DFT results

PBE+D3 run on rhombohedral Ba₄SrAl₉ in R3m, #160 (remark: doubtful: it includes the strain energy of another functional's geometry) finished: energy of mixing from Sr5Al9 and Ba5Al9 in the R-3m structure = -3.258 meV/atom